Simulation summary

Task: estimate the r2SCAN on HSE06 geometries result for F on O's site next to N on O's site in HfO2 (Pca21) (charge -1, spin 1/2, on the O site with 3 Hf at a mean 2.10 Å and the O site with 4 Hf at a mean 2.18 Å, about C1 symmetry, nucleus: Hf with 7 O at 2.06 to 2.20 Å, 3.3 Å from the atom with the most spin) (remark: this charge is never the stable one; the electron may be partly the host's own).
Answer: Voronoi spin population of the atom 0.071 electrons

Task: estimate the DD-PBE0 result for interstitial O in amorphous In-Ga-Zn oxide (In:Ga:Zn = 3:2:1) (at a site where it rests at charge 0 as a peroxide ion, with O bonded to Ga at 1.88 Å, In at 2.26 Å, and O bonded to In at 2.10 Å, In at 2.24 Å, Fermi level at the conduction band minimum, against ½O2) (remark: a learned potential made the glass; not checked against measurements, and a related check on crystals missed; a single hole may be bound too weakly; one site in one model).
Answer: formation energy in charge state -1 0.24 eV

Task: estimate the rev-vdW-DF2 result for the band of the Hf-Cl stretch of Cl bonded to Hf (2 modes per cell) at the reacting site after the step O-H* + HfCl4 → O-HfCl3* + HCl on (OH + H)/AlN(101̄0) at full coverage (one OH atop each surface Al, one H atop each surface N) (supercell cross-section 0.9 nm²) (remark: the product may have lower forms; less sure, as it couples to atoms that were held).
Answer: mean harmonic wavenumber weighted by IR intensity 328 cm-1

Task: estimate the r²SCAN result for an O atom (bonded to 3 Ga; 3.44 Å from the defect) at an O vacancy (charge 0; the missing O was bonded to 1 In and 2 Ga; nearest metals In at 1.7 Å, Ga at 1.8 Å, Ga at 2.8 Å, Ga at 3.1 Å and In at 3.3 Å) in amorphous In-Ga-O with In:Ga = 1:2 (remark: such values missed their lab check; a learned potential made the glass; includes a lasting rearrangement of the glass).
Answer: ¹⁷O C_Q 6.05 MHz and electric field gradient asymmetry parameter 0.17

Task: estimate the RPBE result for lithium metatantalate (LiTaO₃) (R3c, #161) (LiNbO₃ prototype, isotropic in-plane tensile strain in (0001), out-of-plane dimension relaxed) (remark: the structure may change to another form before the highest stress; past the first instability in r2SCAN).
Answer: mean in-plane Cauchy stress at a biaxial strain of 12% 13.0 GPa, mean in-plane Cauchy stress at a biaxial strain of 14% 16.3 GPa, mean in-plane Cauchy stress at a biaxial strain of 16% 18.6 GPa, mean in-plane Cauchy stress at a biaxial strain of 18% 20.0 GPa, mean in-plane Cauchy stress at a biaxial strain of 20% 20.5 GPa and mean in-plane Cauchy stress at a biaxial strain of 22% 20.1 GPa

Q: What does r2SCAN + T-matrix and Boltzmann transport give for interstitial B in ZnInGaO4 (R3m) (ordered model, charge +3, no free-carrier scattering, averaged over directions) (remark: this method missed its lab check on dopants that give free carriers; the defect's scattering is probably a little low; rough, as it's largely extrapolated to long waves; the real, disordered material conducts heat much less well)?
A: The lattice thermal conductivity (LTC) with 1 × 10^21 defects/cm^3 at room temperature is 6.34 W/(m K).

Task: estimate the binary-encounter-Bethe (BEB) theory on Hartree-Fock orbitals with an ωB97M-V threshold result for gaseous Co(MeCp)(C4H6) (name: (butadiene)(methylcyclopentadienyl)cobalt) (remark: not checked against measurements; its ionization threshold is unsure).
Answer: 8 eV total electron ionisation (EI) cross-section 0.169 Å², 10 eV total electron ionisation (EI) cross-section 0.911 Å², 12 eV total electron ionisation (EI) cross-section 2.12 Å², 15 eV total electron ionisation (EI) cross-section 4.20 Å², 20 eV total electron ionisation (EI) cross-section 8.79 Å² and 30 eV total electron ionisation (EI) cross-section 16.2 Å²

Q: What does PBEsol ΔSCF on r2SCAN+rVV10 geometries give for an I atom (bonded to Si of the surface) of reacted TiI4 (split into I2Ti (on Ni and Si), I (on Si) and I (on Ni)) on clean NiSi(010) surface (indexed in Pnma with b as the shortest axis) (0.89 nm⁻² coverage) (remark: not checked against measurements; the thin slab distorts; the surface is metastable, as it has a lower form; other products may be lower)?
A: The core-level I 3d5/2 binding-energy shift (relative to I bonded to Ti in gaseous titanium tetraiodide, after adding the adsorbate-free surface's work function) is -2.15 eV.

Task: estimate the HISS result for the F_O defect in a-Ga-Zn-O (Ga/Zn = 5/1) (O site with O–Ga bonds of 1.84, 1.88 and 1.90 Å before defect formation, ε_F at the CBM, μ = ½E(F₂) and ½E(O₂)) (remark: a learned potential made the glass; not checked against measurements; one site in one model).
Answer: formation energy in charge state +1 0.73 eV

Q: What does HSE give for a N substitutional on O next to a N substitutional on O in baddeleyite (zirconium(IV) oxide) (charge +1, spin 1/2, on the O site with 3 Zr at a mean 2.09 Å and the O site with 3 Zr at a mean 2.09 Å, about C1 symmetry, nucleus: N with 1 N at 1.35 Å and 3 Zr at 2.21 to 2.22 Å, part of the defect, 1.35 Å from the atom with the most spin) (remark: the sign means little, as η is near 1)?
A: The C_Q(¹⁴N) is 3.14 MHz and the asymmetry parameter η is 0.98.

Q: What does HSE give for substitutional Se next to substitutional As in diamond cubic elemental silicon (Fd3̄m, #227) (energetically preferred configuration in each charge state)?
A: The P_min (q = 0), lowest principal value of the elastic dipole tensor P_ij (P > 0 for expansion) is 1.4 eV, the middle principal value of the elastic dipole tensor P_ij at q = 0 (positive = expands the crystal) is 1.4 eV and the maximum eigenvalue of the elastic dipole tensor P_ij for q = 0 (positive = expansive) is 10.7 eV.

Task: estimate the LC-ωPBE-D3(BJ)/SMD//B3LYP-D4 result for the Si–N bond-breaking reaction of Si(NH₂)(OH)₂-N(SiH₃)₂ (a cluster representing silicon nitride) with F⁻ and NH₄⁺ in water (reactants plus 3 explicit H2O, preformed etchant complex conc. 1 M, associative mechanism) (remark: this method missed its lab check).
Answer: ΔG_RC relative to isolated reactants (T = 25 °C) 22.9 kJ mol⁻¹, free energy of TS1 (Si–F formation with H transfer) relative to the isolated reactants at 25 °C 49.2 kJ mol⁻¹, free energy of intermediate 1 (adduct) at 25 °C with respect to the separated reactants 3.4 kJ mol⁻¹, ΔG‡ of TS2 (Si–O bond making with H transfer, 25 °C) measured from the separated reactants 47.9 kJ mol⁻¹, G_rel of intermediate 2 (adduct, 25 °C, reference: reactants at infinite separation) 18.8 kJ mol⁻¹ and free energy of the H-transfer transition state TS3 relative to the isolated reactants at 25 °C 32.9 kJ mol⁻¹

Task: estimate the HSE06 (relaxed in HSE06) result for H interstitial in amorphous In-Ti-O (In:Ti = 5:1) (averaged over samples, Fermi level at E_C, chemical potential from ½H₂) (remark: a learned potential made the glass; the activation energy is too high, to judge by measurements on In-Ga-Zn oxides).
Answer: formation energy of the most stable site plus percolation barrier for migration, charge +1 0.28 eV

Q: What does r²SCAN give for an O vacancy defect next to a N substitutional on O in bixbyite diindium trioxide (M_tot = 1 μ_B at q = +2, M_tot = 0 μ_B at q = +1, metastable state at q = +2) (remark: one charge is never the lowest (negative U); such barriers missed their lab check, and real ones can be far lower)?
A: The classical electron trapping barrier from configuration-coordinate potential energy curves, defect charge +2 before capture is 0.10 eV.

Task: estimate the DD-PBE0 on HSE06 geometries result for a Ge substitutional on Al next to a Ga substitutional on Al in alpha-aluminum(III) oxide (R3̄c, #167) (charge 0, spin 1/2, about C3 symmetry, nucleus: Al with 6 O at 1.84 to 1.98 Å, 3.59 Å from the atom with the most spin, mean of 3 alike) (remark: this charge is never the stable one).
Answer: quadrupole coupling constant C_Q(²⁷Al) 2.42 MHz and Voronoi spin population of the atom 0.002 electrons

Q: What does optB88-vdW//rev-vdW-DF2 give for Al(hfac)Cl adsorbed on Al/Cu-terminated η2-CuAl(001) (axes b < c < a) (hfac: hexafluoroacetylacetonate) (remark: the same calculation in rev-vdW-DF2 missed its lab check)?
A: The formation energy referenced to solid Al and gaseous HCl, H₂O, CH₄, HF and H₂ is 3.42 eV.